DFT results

compound; space group; method; result
MgAlNpO6; P-31c; r2SCAN meta-GGA; "electron mass m* in the basal (ab) plane 23 m₀; conduction-band effective mass along c 36 m₀"
Cu2CoSnSe4; I-42m; r2SCAN meta-GGA; "electron mass m* in the basal (ab) plane 0.62 m₀; conduction-band effective mass along c 1.9 m₀"
Ca3Cr2O7; Cmc21; r2SCAN+U; "electron effective mass along a 15 m₀; electron mass parallel to the b-axis 19 m₀; conduction-band effective mass along c 19 m₀"
AgGeO6Te; C2/c; r2SCAN meta-GGA; "electron effective mass at 20° from [101] 1.4 m₀; electron effective mass at 15° from [10−1] 8.1 m₀; electron mass parallel to the b-axis 12 m₀"
CuF6Te; C2/c; r2SCAN meta-GGA; "electron mass parallel to the b-axis 3.2 m₀; me* at 2° from the (100) plane normal 9.9 m₀"
C12H36Br8N6O2Pd3; P-1; r2SCAN+rVV10; "electron effective mass along a 1.3 m₀; electron effective mass at 9° from [01−1] 16 m₀"
AuBaCeSSe2; Cmcm; r2SCAN+rVV10; "electron effective mass along a 0.80 m₀; conduction-band effective mass along c 1.3 m₀; electron mass parallel to the b-axis 1.5 m₀"
CaO6PuSc; P-31c; r2SCAN meta-GGA; "electron mass m* in the basal (ab) plane 17 m₀; conduction-band effective mass along c 30 m₀"
C6FeMnN6Rb2; R-3m; r2SCAN meta-GGA; electron mass m* in the basal (ab) plane 5.2 m₀
GeKPrSe4; P21; r2SCAN+rVV10; "electron mass parallel to the b-axis 0.51 m₀; conduction-band effective mass at 5° from the a axis 1.8 m₀; electron effective mass me* at 5° from the (001) normal 20 m₀"
Cs3Pm2SmTe6; C2/m; r2SCAN+rVV10; "electron mass parallel to the b-axis 0.41 m₀; electron effective mass along a 0.41 m₀; effective mass of electrons along the ab-plane normal 0.63 m₀"
AsCoO6Zn2; C2/c; r2SCAN+U; "electron effective mass at 17° from [101] 2.6 m₀; electron effective mass at 18° from [10−1] 6.3 m₀; electron mass parallel to the b-axis 6.5 m₀"
HO5STb; P21/c; r2SCAN meta-GGA; "conduction-band effective mass at 17° from the a axis 2.6 m₀; electron effective mass me* at 17° from the (001) normal 3.5 m₀; electron mass parallel to the b-axis 4.9 m₀"
Cl5Cs2FPb2; Amm2; r2SCAN+rVV10; "conduction-band effective mass along c 0.19 m₀; electron effective mass along a 1.2 m₀; electron mass parallel to the b-axis 1.6 m₀"
HoMn2O5; Pbam; r2SCAN+U; "conduction-band effective mass along c 1.7 m₀; electron mass parallel to the b-axis 19 m₀; electron effective mass along a 27 m₀"
LiMoO2(PO4); Pbcn; r2SCAN meta-GGA; "electron effective mass along a 2.4 m₀; conduction-band effective mass along c 4.6 m₀; electron mass parallel to the b-axis 13 m₀"
K2NpS4; I4/mmm; r2SCAN+rVV10; electron mass m* in the basal (ab) plane 3.5 m₀
manganese pyrovanadate; P21/c; r2SCAN+U; "electron mass parallel to the b-axis 7.0 m₀; electron effective mass at 7° from [10−1] 8.9 m₀; electron effective mass at 13° from [101] 11 m₀"
C27H41NO8S; P1; r2SCAN+rVV10; electron effective mass along a 3.9 m₀
C16H12N4O4Zn; C2/c; r2SCAN+rVV10; "conduction-band effective mass at 13° from the a axis 6.9 m₀; electron effective mass me* at 13° from the (001) normal 22 m₀; electron mass parallel to the b-axis 24 m₀"
Cl5MgRb3; I4/mcm; r2SCAN+rVV10; "electron mass m* in the basal (ab) plane 0.42 m₀; conduction-band effective mass along c 0.41 m₀"
copper silver selenide; Cm; r2SCAN+rVV10; "electron mass parallel to the b-axis 0.22 m₀; conduction-band effective mass at 11° from the a axis 0.28 m₀; electron effective mass me* at 11° from the (001) normal 0.88 m₀"
CeFN; R-3m; r2SCAN meta-GGA; "electron mass m* in the basal (ab) plane 19 m₀; conduction-band effective mass along c 33 m₀"
F9Fe10O11; Pm; r2SCAN+U; "electron effective mass along [101] 1.6 m₀; electron mass parallel to the b-axis 16 m₀; electron effective mass along [10−1] 18 m₀"
BaF6NiSr; P-31c; r2SCAN+U; "electron mass m* in the basal (ab) plane 35 m₀; conduction-band effective mass along c 24 m₀"
ILaLi2O6; R-3; r2SCAN meta-GGA; "electron mass m* in the basal (ab) plane 1.8 m₀; conduction-band effective mass along c 0.93 m₀"
CuGaAl4Se8; P-42m; r2SCAN meta-GGA; "electron mass m* in the basal (ab) plane 0.31 m₀; conduction-band effective mass along c 0.38 m₀"
BaYAuSeS2; Cmcm; r2SCAN+rVV10; "electron effective mass along a 0.48 m₀; conduction-band effective mass along c 1.5 m₀; electron mass parallel to the b-axis 2.9 m₀"
Bi2Ca2O5; P-1; r2SCAN meta-GGA; "me* at 34° from the (100) plane normal 1.6 m₀; conduction-band effective mass at 34° from the a axis 3.9 m₀; me* at 34° from b 26 m₀"
Zr2Br3Cl; Pmn21; r2SCAN+rVV10; "electron effective mass along a 0.35 m₀; electron mass parallel to the b-axis 16 m₀; conduction-band effective mass along c 19 m₀"
Rb3Y2PuTe6; C2/m; r2SCAN+rVV10; "electron effective mass along a 7.7 m₀; electron mass parallel to the b-axis 14 m₀"
CoO6SrW; C2; r2SCAN+U; "me* at 2° from the (100) plane normal 9.7 m₀; electron mass parallel to the b-axis 14 m₀"